Simulation summary

HSE06 on r²SCAN geometries gives an O atom (bonded to 2 Ga and 1 Zn; 3.55 Å from the defect) at interstitial H (charge +1; as a hydroxyl; nearest metals Ga at 2.4 Å, Zn at 2.6 Å, In at 3.0 Å, Ga at 3.1 Å and Zn at 3.3 Å) in amorphous In-Ga-Zn-O (In:Ga:Zn = 1:3:2) (remark: such values missed their lab check; a learned potential made the glass) a ¹⁷O QCC (C_Q) of -3.86 MHz. ωB97M-V//r²SCAN+rVV10 gives the ligand transfer F* + TiCl4 → Cl* + TiFCl3, which hands Cl to a top Zr atom (originally bonded to 5 F and 3 O; already with 1 Cl in place of as many F) on F-terminated m-ZrO₂(1̄11) (18.0 F nm⁻²) (in-plane supercell area: 1.33 nm2) (remark: r2SCAN+rVV10 missed its lab check on barriers; a more strongly bound state lies off this path; the ligand ends on another atom; the saddle may be that of another motion; the starting surface has a lower form; the surface is metastable, as it has a lower form) an overall activation barrier including product desorption (maximum energy increase from any state to a subsequent one) of 0.60 eV. optB86b-vdW on r²SCAN geometries gives Nb migration by the vacancy mechanism in IrSi (space group Pnma) (on Ir's site, paired with a vacancy of Ir, axes b < a < c) (remark: the same calculation in r2SCAN missed its lab check; an upper bound) an activation energy for diffusion with a frozen-in vacancy concentration of 2.69 eV. r²SCAN ΔSCF predicts that Hᵢ-Ba_Hf in baddeleyite-type HfO₂ (charge -1, atom: O with 2 Hf at 1.94 to 2.05 Å and 1 Ba at 2.38 Å, 2.4 Å from the defect) (remark: such values missed their lab check) has a ΔE_B(O 1s) relative to the same site in the perfect lattice of -0.90 eV, an O 1s XPS chemical shift vs. the mean of all oxygen sites in the defect-free crystal of -1.14 eV, an initial-state component of the oxygen 1s XPS chemical shift, referenced to the same crystallographic site in the defect-free host of -0.88 eV and a screening contribution to the O 1s binding-energy shift with respect to the corresponding site in the pristine crystal of -0.02 eV. G0W0@ωB97X-D3(BJ)//ωB97X-D3(BJ) gives gaseous P(NEtMe)2(OH) (name: bis(ethylmethylamino)(hydroxy)phosphine) an ionisation energy of occupied level 1, counted from the highest, degenerate levels grouped of 8.1 eV, an ionisation energy of occupied level 2, counted from the highest, degenerate levels grouped of 8.7 eV, an ionisation energy of occupied level 3, counted from the highest, degenerate levels grouped of 9.5 eV, an ionisation energy of occupied level 4, counted from the highest, degenerate levels grouped of 11.9 eV, an ionisation energy of occupied level 5, counted from the highest, degenerate levels grouped of 12.4 eV and an ionisation energy of occupied level 6, counted from the highest, degenerate levels grouped of 12.7 eV. optB88-vdW//rev-vdW-DF2 gives SiH₂Cl on Si-terminated NiSi₂(111) with a preadsorbed CH₂CHCH₂ density of 5.2 × 10¹⁴ cm⁻² (periodic surface cell of 1.15 square nanometres) (remark: the same calculation in rev-vdW-DF2 missed its lab check on clean surfaces; the surface itself rearranges; the layer has a lower arrangement that the search missed; the search may have missed a lower arrangement of the layer) a ΔE_f (vs. SiH₄(g), HCl(g), H₂(g)) of -1.12 eV and a change in E_ads with respect to the pristine surface (positive = less strongly bound) of 0.47 eV. PBEsol on r²SCAN+rVV10 geometries gives a vacuum-separated Hf₀.₅Zr₀.₅O₂ (001) slab containing 6 cation layers and constructed from the monoclinic structure (space group P21/c) (Hf and Zr in alternate planes, 2×1 cell, bare, doped with 2 N for O and 1 O vacancy per 53 Å² cell, dopants in the outermost cation layer at the face with the lower vacuum level before doping) (remark: the same calculation in r2SCAN+rVV10 missed its lab check; the doped film is only metastable with the dopants in the middle) an E_seg relative to the film center (negative favors segregation) of -0.647 eV per N. ωB97M-V/SMD//B3LYP-D4 gives the first transition state in the aqueous cleavage of the Si-O bond of Si(OH)3-OH by OH⁻ (2 further explicit waters, etchant at 1 mol/L, associative path; at this point: Si-O forms) a Wiberg bond index (WBI) for the Si-O bond to the departing group of 0.73, an IAO charge on the central Si atom of 1.89 e, an IAO charge on the leaving O of -0.94 e and a Wiberg bond index of the forming Si–O bond of 0.22. ωB97M-V/SMD//B3LYP-D4 predicts that the first transition state (TS1) for HF₂⁻ attack on Si(OSiH₃)(OH)₂-OSiH₃ (a cluster representing SiO₂) leading to Si–O bond rupture in water (6 further explicit waters, etchant at 1 mol/L, associative path; at this point: Si-F forms) has a Wiberg bond index (WBI) for the Si-O bond to the departing group of 0.70, an IAO charge on the central Si atom of 1.89 e, an IAO charge on the leaving O of -1.01 e and a Wiberg bond index of the forming Si–F bond of 0.26. hybrid DFT (HSE06) gives the point defect Pdᵢ in rhombohedral TiBaO₃ (remark: a lower state may be missing; less sure for a partly filled d or f shell; a charge may not be stable; the host's gap is unsure; this method missed its lab check) a (3+/4+) level relative to the valence band maximum of 0.25 eV, a (3+/4+) level's depth below the conduction band minimum of 3.91 eV, a (2+/3+) level relative to the valence band maximum of 0.28 eV and a (2+/3+) level's depth below the conduction band minimum of 3.88 eV. PBEsol at r²SCAN's lattice gives Hᵢ-Hf_Al in theta-Al₂O₃ (charge 0, Cs symmetry, local vibrational mode: the highest of 3) a harmonic wavenumber for a supercell of 100 lattice sites with single-k-point sampling of 1659 cm⁻¹. DFT (r2SCAN) gives an O atom (bonded to 1 In and 2 Ga at 1.83 to 2.15 Å) in amorphous ternary oxide containing indium and gallium in a mole ratio of 1 to 2 (sample 3, generated by quenching, no defect introduced) (remark: such values missed their lab check; a learned potential made the glass) a ¹⁷O QCC (C_Q) of 5.93 MHz and an asymmetry parameter of the nuclear quadrupole interaction of 0.67. hybrid DFT (HSE06) gives the point defect Sn_Al in ordered In₀.₅Al₀.₅P (space group P4̄m2, no. 115) a minimum Sn–P interatomic distance in charge state +1 of 2.51 Å, a Sn dopant offset from the lattice site at q = +1 of 0.00 Å, a minimum Sn–P interatomic distance in charge state 0 of 2.58 Å, a Sn dopant offset from the lattice site at q = 0 of 0.14 Å, a minimum Sn–P interatomic distance in charge state -1 of 2.66 Å and a Sn dopant offset from the lattice site at q = -1 of 0.41 Å. r²SCAN+rVV10 predicts that a 6-atom Zn cluster on bare tetragonal W2N(001), of the β-Mo2N type (lowest form found, unreacted with the surface) (remark: this method missed its lab check; the program warned about an electronic state; the slab's magnetism may be an artefact; the surface is metastable, as it has a lower form) has a cluster binding energy per atom vs. separated adatoms on the surface (positive = bound) of 0.07 eV, a single-atom removal energy, referenced to an isolated adatom on the surface of -0.18 eV, an E_form per atom (vs. bulk metal) of -0.50 eV, a cluster binding energy per atom with respect to atoms in vacuum (> 0 if bound) of 2.18 eV, a ΔE of fission into supported clusters of size 4 and 2 of 0.67 eV and a ΔE of fission into supported clusters of size 3 and 3 of 0.72 eV. PBEsol ΔSCF on r²SCAN+rVV10 geometries predicts that a C atom (bonded to O and 2 C) of intact adsorbed acetylacetone (enol) on bare hexagonal La2O3(0001) (coverage 0.83 per nm²) (remark: its lab check passed, but had no case like this; at best metastable, as a reacted form is lower; a little less sure, as it converged slowly) has a BE(C 1s) relative to E_vac of the surface prior to adsorption (single-line experimental calibration) of 290.89 eV. DFT (r2SCAN) predicts that the point defect Hᵢ in zinc-blende GaP (space group F4̄3m, no. 216) (charge +1, C3v symmetry, local vibrational mode: the 2nd highest of 4, 2-fold degenerate) has a kinetic energy distribution (KED) fraction for the H atom in the defect of 0.32, a squared amplitude of the normalized mass-weighted eigenvector on a P atom 1.42 Å from the defect H of 0.25, a squared amplitude of the normalized mass-weighted eigenvector on a Ga atom 1.87 Å from the defect H of 0.07, a fraction of the mode's kinetic energy on a nearby P atom (largest contribution among 3 such atoms) of 0.06, a squared amplitude of the normalised mass-weighted eigenvector on a nearby P atom (2nd largest value among 3 such atoms) of 0.06 and a mode kinetic energy fraction on the 3rd-largest contributor of 3 nearby P atoms of 0.05. r²SCAN+rVV10 predicts that the etch step *Ni + *I → NiI(g) (the Ni is an adatom, and takes I from the terrace) on Ni(111) with 1.2 I per nm² on its terrace (0.83 nm² cell) (remark: not checked against measurements) has a reaction energy with the adsorbed products as the final state of 0.06 eV and an E_rxn to the adsorbed product (lowest-energy configuration found) of -0.05 eV. r²SCAN+rVV10 predicts that the reaction W-O + NH3 → W-NH2 + H-O of one molecule with one W-O bond in WO₃ with an amorphous structure (scission of one 1.83 Å bond chosen for its low-energy product, with 6 O around the attacked tungsten and 2 W subtending 112° at the leaving oxygen) (remark: a learned potential made the glass; its cells are open ones, with large voids; the attacked bond doesn't fully break) has a computed supercell bandgap at the Γ point in the transition state of 2.08 eV and a computed product-state energy gap of the cell at the Gamma point of 2.10 eV. RPBE gives diffusion of the interstitial H along the Σ5 (310)[001] symmetric tilt grain boundary in θ-CuAl2 (remark: not checked against measurements) an E_segr vs the same defect in bulk CuAl₂ (<0 = bound) of 0.03 eV. DFT (r2SCAN) gives an O atom (bonded to 3 Ga at 1.83 to 1.91 Å) (the highest in coupling of 5 such) in glassy Ga₂O₃ (sample 5, generated by quenching, no defect introduced) (remark: such values missed their lab check; a learned potential made the glass) a ¹⁷O QCC (C_Q) of 6.40 MHz and an asymmetry parameter of the nuclear quadrupole interaction of 0.15. DFT (r2SCAN) predicts that V_As-Ga_As in cubic GaAs (total spin moment of 0 μB in the +1 charge state and 1 μB in the 0 charge state, with a metastable structure in the 0 charge state) (remark: such values missed their lab check) has an E_rel (q = +1, from the q = 0 geometry) of 0.19 eV, a Huang–Rhys factor in charge state +1, starting from the geometry of charge state 0 of 20, a 1D effective phonon energy ħΩ, charge +1, +1/0 CCD of 9 meV, an E_rel (q = 0, from the q = +1 geometry) of 0.68 eV, a Huang–Rhys factor in charge state 0, starting from the geometry of charge state +1 of 39 and a 1D effective phonon energy ħΩ, charge 0, +1/0 CCD of 17 meV. DFT (r2SCAN) predicts that Si on Al's site next to interstitial H in rhombohedral LaAlO3 (space group R-3c) (charge 0, C1 symmetry, local vibrational mode: the 2nd highest of 3) (remark: may depend on the cell's size and k-points) has a harmonic vibrational frequency of 1370 cm⁻¹, a harmonic LVM frequency ω after D-for-H substitution at the defect of 994 cm⁻¹ and a ¹⁸O-labelled mode wavenumber in the harmonic approximation (label replacing one ¹⁶O at 1.99 Å from the H of the defect) of 1367 cm⁻¹. DFT (r2SCAN) predicts that an O atom (bonded to 3 In at 2.00 to 2.13 Å) in amorphous ternary oxide containing indium and gallium in a mole ratio of 3 to 1 (sample 6, generated by quenching, no defect introduced) (remark: such values missed their lab check; a learned potential made the glass) has a ¹⁷O QCC (C_Q) of 4.92 MHz and an asymmetry parameter of the nuclear quadrupole interaction of 0.61. RPBE//r²SCAN+rVV10 predicts that the reaction ZrCp(NMe2)3 → Zr(C5H5)(NMe2)2* + NMe2* (dissociative adsorption) on Si(100)-p(2×2), bare, with buckled dimers (computational cell spanning 1.18 nm^2) (remark: not checked against measurements) has an adsorption energy E_ads of the reactant (negative = exothermic) of -0.77 eV, a reaction energy relative to the separated reactants of -0.92 eV and a reaction energy referenced to the separated reactants, for the most favourable site found of -1.98 eV.